DFT results

NiCoFe in Pnma, no. 62 / PBEsol / longitudinal sound speed in the polycrystalline material: 6.025 km/s / shear sound speed (polycrystalline): 3.015 km/s / Debye temperature (elastic): 458.0 K
GaCuPd in I4mm, no. 107, (100)-oriented surface, 6.2 Å thick layer / WC / work function Φ: 4.33 eV
Ge7Si3 in Cm, no. 8 / HSE06 / calculated largest eigenvalue gap in the neighborhood of the Fermi level: 1.003 eV / calculated HOMO-LUMO energy gap ΔEHL: 1.003 eV
Ag2SnBiTe4 in P2/m, Sb substituting for Bi, 1 in 4 / r2SCAN+SOC (remark: doubtful: it includes the strain energy of another functional's geometry) / ΔE_sub: 0.12 eV
In5N3P2 in R3m, no. 160, (11-20)-oriented surface, 7.5 Å thick layer / HSE06 (remark: doubtful: it includes the strain energy of another functional's geometry) / E_surf: 0.60 J m-2
cation-ordered wurtzite WZn3N4, Cd_Zn (site 2 of 2), 1 of 12 replaced / HSE06 / ΔE_sub: 1.10 eV
MnSi2, slab model of the (001) surface, about 15 Å thick, with tin in place of the outermost silicon / HSE06 / calculated Eg: 0.00 eV
Y6AsSe5 in C2/m, no. 12, neutral As_Se (site 2 of 3), 36 atoms per supercell, pure elements as reference / HSE06 (remark: doubtful: it includes the strain energy of another functional's geometry) / formation energy: 0.01 eV
ZrRhAs in F-43m / r2SCAN+rVV10 / average electron effective mass: 0.36 m_e
L12 Al3Ti / LDA / calculated Eg: 0.00 eV [measured: Al3Ti (phase not stated): band gap = 0 eV (metallic, no gap)]
Mg3PdAl in Pmmn / PBEsol / cell volume per atom: 19.1 Å^3/atom
Al4GaIn3As8 in Cm, no. 8, neutral Ga_As (site 2 of 8), 32 atoms per supercell, pure elements as reference / PBEsol (remark: doubtful) / formation energy: 2.07 eV
UNCl in P4/nmm, no. 129 / PBEsol (remark: doubtful) / calculated Eg: 0.00 eV
MoTiSe4 in C2/m, no. 12, 2D sheet, 1-layer-thick film / optB86b-vdW / density of states within about 0.2 eV of the Fermi energy: 0.613 states/eV per atom
Cd2UO5 in C2/c, no. 15, neutral U_i, 32 atoms per supercell, pure elements as reference / MACE-MPA-0 (machine-learned potential) / formation energy: -3.61 eV
TiCu2Li2S4 in I-42m, no. 121, (001)-oriented surface, 22.5 Å thick layer / LDA (remark: doubtful: it includes the strain energy of another functional's geometry) / E_surf: 0.59 J m-2
PuCaO4 in R-3m, no. 166, (11-20)-oriented surface, 5.8 Å thick layer / r2SCAN (remark: doubtful: it includes the strain energy of another functional's geometry) / E_surf: 0.83 J m-2
MgRb2Cl2Br2 in I4/mmm, no. 139 / PBEsol / elastic modulus C13: 10.49 GPa / elastic modulus C33: 36.68 GPa / elastic modulus C44: 5.11 GPa / VRH Poisson's ratio: 0.299 / longitudinal sound speed in the polycrystalline material: 3.185 km/s / shear sound speed (polycrystalline): 1.705 km/s
MoVS2Se2 in P-6m2, Al substituting for Mo, 1 in 4 / HSE06+D3(BJ) / net spin magnetic moment per cell: 7.458 μ_B / maximum site-projected spin moment: 1.236 μ_B
D022 InPd3, Mg_In, 1 of 8 replaced / r2SCAN+SOC / density of states within about 0.4 eV of the Fermi energy: 0.518 states/eV per atom
Ga5Rh3 in P-1, no. 2 / PBEsol / density of states within about 0.4 eV of the Fermi energy: 0.294 states/eV per atom
Zr3Au in P4/mmm / PBEsol / density of states within about 0.2 eV of the Fermi energy: 0.731 states/eV per atom
Hg2Zn5Se2Te5 in P1 / r2SCAN / unit-cell parameter a: 4.315 angstrom / b-axis lattice constant: 7.494 angstrom / c lattice constant: 12.95 angstrom
InY3Mg2 in P-3m1, no. 164, Cd_In, with 25% cadmium / r2SCAN+SOC / density of states within about 0.4 eV of the Fermi energy: 0.802 states/eV per atom
TiS3 in P21/m, no. 11, Co_Ti, with 25% cobalt / LDA / net spin magnetic moment per cell: 0.999 μ_B / maximum site-projected spin moment: 0.612 μ_B
RuI3 in P63/mcm, no. 193, neutral I_Ru, supercell of 24 atoms, under iodine-rich conditions / r2SCAN+D3(BJ) (remark: doubtful: the reference from which the result counts may be unsound) / formation energy: 0.20 eV
chalcopyrite GaCuTe2 in I-42d, no. 122, Pb_Ga, 1 of 8 replaced / PBEsol+D3 (remark: doubtful: it includes the strain energy of another functional's geometry) / ΔE_sub: 1.10 eV
MoWTaSi6 in I4mm, no. 107, (110)-oriented surface, 9.1 Å thick layer / rev-vdW-DF2 (remark: doubtful: it includes the strain energy of another functional's geometry) / E_surf: 2.50 J m-2
AuSrSi in P-3m1, no. 164 / vdW-DF3-opt2 / density of states within about 0.4 eV of the Fermi energy: 0.630 states/eV per atom
K4H3F in Pm-3m, no. 221, Cl_F, 1 of 4 replaced / PBEsol / calculated largest eigenvalue gap in the neighborhood of the Fermi level: 3.262 eV / calculated HOMO-LUMO energy gap ΔEHL: 3.262 eV
K3RbC4O4 in Amm2, no. 38 / r2SCAN / E_form: -0.97 eV/atom
Al2ScN3 in P3m1, no. 156, neutral Sc_Al (site 3 of 4), 48 atoms per supercell, pure elements as reference / HSE06 (remark: doubtful: it includes the strain energy of another functional's geometry) / formation energy: -0.40 eV